First-principles data

Within revTPSS, BeZn2Hg2Te5 (space group Pm) is found to have an E_form of -0.21 eV per atom.
The Zn_Pt defect in La2Pt2Pd4B (space group I4/mmm) (1 in every 8 substituted) was studied in DFT-r2SCAN, where its density of states within about 0.4 eV of the Fermi energy equals 0.335 states/eV per atom.